La4Ag (I4/mmm)
functional: r2SCAN
bulk elastic modulus: 33 GPa